DFT results

r2SCAN+rVV10 run on α-AlF3(01-12) + 1 AlF3, reaction Al(NMe2)2* + F* + HNMe2(g) → Al(NMe2)3* + HF(g) at the added Al atom (originally bonded to 5 F), A = 1.92 nm² per surface cell (remark: not checked against measurements) finished: ΔE_rxn for the ligand-uptake step = 1.33 eV